CdHgS2 in Pmn21 | TASK | calculated Eg: 1.37 eV
Zr6WPt in I4/mmm, -1.6% uniaxial strain parallel to [110] | GAM | calculated Eg: 0.00 eV
Mg2CdHg4S7 in R3m, +1.5% (0001) biaxial strain | PBEsol (remark: doubtful: the gap is so narrow that the bands may be crossed or inverted) | calculated Eg: 0.14 eV
Mo3WO12 in Cm, at 4 GPa | HSE06 | calculated Eg: 2.32 eV
CaAg4P2 in R-3m | r2SCAN | calculated Eg: 0.00 eV
YBS3 in C2/m | PBEsol | calculated Eg: 1.27 eV
ZnPb3S3Se in R3m | PBEsol | calculated Eg: 0.00 eV
Ge3O4 in P21/c, -0.75% uniaxial strain along [001] | rVV10 | calculated Eg: 2.67 eV
CaPd2Sn in R-3m, +4.5% uniaxial strain along [1-100] | WC | calculated Eg: 0.00 eV
Ge7Si3 in R3m | HSEsol | calculated Eg: 0.94 eV
MgZn4S3Te2 in Imm2, +1% uniaxial strain parallel to [100] | HSE06 | calculated Eg: 2.03 eV
SnPtS2Te2 in P3m1, +1% biaxial strain in the (0001) plane | optB88-vdW | calculated Eg: 0.00 eV
YPt5Te in P4/mmm | LDA (VWN) | calculated Eg: 0.00 eV
Cs2SeCl4Br2 in I4/mmm | HSE06 | calculated Eg: 2.88 eV
mercury peroxide (HgO2) in Pa-3, at p = 5 GPa | LAK (remark: doubtful: so small a gap may close between the k-points) | calculated Eg: 0.07 eV
gallium vanadate (GaVO4) in Cmcm | HSE12 | calculated Eg: 5.28 eV
Ta6NiPt3 in Amm2, -0.75% (100) biaxial strain | HSE12s | calculated Eg: 0.00 eV
RhCu5 in Cmmm, shear strain of +1.8% between the [100] and [001] directions | HSE06 | calculated Eg: 0.00 eV
arsenic pentasulfide (As2S5) in Fdd2 | r2SCAN | calculated Eg: 2.41 eV; vs observed: As2S5 (amorphous): optical gap = 2.2 eV (optical absorption edge)
MgCd3S3Se in P3m1, at p = 1 GPa | LDA | calculated Eg: 0.98 eV
Rb2YScS4 in P2/m | HSE06 | calculated Eg: 2.98 eV
HfSn3O8 in P-4m2, -1.5% uniaxial strain along [001], other dimensions held | rMS-RPBEl | calculated Eg: 2.52 eV
LiSr2AgSb2 in P-6m2 | HSE06 | calculated Eg: 0.89 eV
HfNbC in R3m, in the unit cell of TiNbC | PBEsol | calculated Eg: 0.00 eV
TiSnO4 in Cmmm | PBEsol | calculated Eg: 1.72 eV
Na6OTe2 in Fm-3m | LAK | calculated Eg: 1.45 eV
HfMnAuRh in F-43m | r2SCAN | calculated Eg: 0.00 eV
ZnHgO2 in R-3m | DD-RSH-CAM | calculated Eg: 3.05 eV
Ga2STe2 in Cm | optB88-vdW | calculated Eg: 1.40 eV
BaAg2SiSe4 in I-42m, +1.5% biaxial strain in the (001) plane, other dimensions held | HISS | calculated Eg: 1.61 eV; vs observed: unstrained BaAg2SiSe4 (tetragonal, I-42m): band gap = 1.83 eV
V4CN3 in Pmm2, in the unit cell of Ta4CN3 | HSE06 | calculated Eg: 0.00 eV
rock-salt barium oxide, +2.4% (001) biaxial strain | DSH | calculated Eg: 4.55 eV; vs observed: unstrained BaO (Fm-3m): band gap = 4.2 eV (single crystal)